DFT results

| formula | symmetry | functional | result | experiment |
|---|---|---|---|---|
| TiSn2O4 | P42/mbc, no. 135 | DFT (r2SCAN) | density 5.38 g/cm³; energy above competing phases 22 meV/atom; cohesive energy 5.43 eV/atom | - |
| BaCu3O4 | Cmmm | r2SCAN+U+rVV10 | density 5.55 g/cm³; energy above competing phases 24 meV/atom | - |
| Cs2C14Te3 | P-1 | r2SCAN+rVV10 | density 3.52 g/cm³; energy above competing phases 67 meV/atom; cohesive energy 6.33 eV/atom; states at Fermi level 0.19 per eV per atom | - |
| Hf5InSb3 | P63/mcm, no. 193 | DFT (r2SCAN) | density 11.89 g/cm³; energy above competing phases 39 meV/atom; cohesive energy 5.14 eV/atom; states at Fermi level 0.35 per eV per atom | - |
| Y7Cu16TaO32 | P1 | r2SCAN+U | density 6.29 g/cm³; energy above competing phases 80 meV/atom | - |
| Sr2Au2O7 | Imma, no. 74 | DFT (r2SCAN) | density 7.64 g/cm³; energy above competing phases 200 meV/atom; cohesive energy 3.92 eV/atom | - |
| Sr10As2Se7 | C2/m, no. 12 | DFT (r2SCAN) | density 4.32 g/cm³; energy above competing phases 26 meV/atom; cohesive energy 4.26 eV/atom | - |
| CsY3Bi2Se2 | R-3m, no. 166 | r2SCAN+rVV10 | density 6.35 g/cm³; energy above competing phases 20 meV/atom; cohesive energy 4.61 eV/atom; states at Fermi level 0.06 per eV per atom | - |
| Co8Ni | I4/mmm, no. 139 | DFT (r2SCAN) | density 9.04 g/cm³; energy above competing phases 18 meV/atom; cohesive energy 4.71 eV/atom; states at Fermi level 0.75 per eV per atom | - |
| Li2CdZnGeO5 | P21, no. 4 | SCAN | density 4.87 g/cm³ | - |
| Ba2Ge2BN | Imm2, no. 44 | DFT (r2SCAN) | density 4.84 g/cm³; energy above competing phases 27 meV/atom; cohesive energy 4.71 eV/atom; states at Fermi level 0.19 per eV per atom | - |
| Ag5AlSn2 | Pmm2, no. 25 | DFT (r2SCAN) | density 8.83 g/cm³; energy above competing phases 117 meV/atom; cohesive energy 2.98 eV/atom; states at Fermi level 0.27 per eV per atom | - |
| CdGa2SiP4 | I-42m, no. 121 | DFT (r2SCAN) | density 4.04 g/cm³; energy above competing phases 13 meV/atom; cohesive energy 3.52 eV/atom | - |
| Au2Cd3 | P-3m1, no. 164 | DFT (r2SCAN) | density 11.44 g/cm³; energy above competing phases -8 meV/atom; cohesive energy 2.23 eV/atom; states at Fermi level 0.33 per eV per atom | - |
| Ba6Sr4V6O25 | P1, no. 1 | DFT (r2SCAN) | density 4.47 g/cm³; energy above competing phases 25 meV/atom; cohesive energy 6.00 eV/atom | - |
| Sr12Ga8Al6O32Te | I-4, no. 82 | DFT (r2SCAN) | density 4.08 g/cm³; energy above competing phases 11 meV/atom; cohesive energy 5.53 eV/atom | - |
| CsNi2B2 | Pmm2, no. 25 | DFT (r2SCAN) | density 4.59 g/cm³; energy above competing phases 276 meV/atom; cohesive energy 4.40 eV/atom; states at Fermi level 0.46 per eV per atom | - |
| Ag7Ga8MoTe4S12 | P1, no. 1 | r2SCANh | density 5.08 g/cm³; energy above competing phases 121 meV/atom | - |
| ordered ZnIn0.75Ga0.25AsTe | Cm, no. 8 | r2SCAN+rVV10 | density 5.64 g/cm³; energy above competing phases 17 meV/atom; cohesive energy 2.94 eV/atom | - |
| BaAg2Au3 | P6/mmm, no. 191 | DFT (LDA) | density 12.66 g/cm³; states at Fermi level 0.45 per eV per atom | - |
| SrLa16Au24Al7 | Cm | DFT (r2SCAN) | density 10.21 g/cm³; energy above competing phases 39 meV/atom; cohesive energy 4.42 eV/atom; states at Fermi level 0.62 per eV per atom | - |
| Na3BiO4 | P2/c, no. 13 | r2SCAN+rVV10 | density 5.56 g/cm³; energy above competing phases -76 meV/atom; cohesive energy 3.74 eV/atom | - |
| CoSbSe | Pbca, no. 61 | r2SCAN+rVV10 | density 7.95 g/cm³; energy above competing phases 5 meV/atom; cohesive energy 3.82 eV/atom | CoSbSe (marcasite type, Pnnm): density 7.68 g/cm³ (298 K, X-ray density) |
| Bi3Se3S | P21/m, no. 11 | r2SCAN+rVV10 | density 7.49 g/cm³; energy above competing phases 101 meV/atom; cohesive energy 3.01 eV/atom; states at Fermi level 0.37 per eV per atom | - |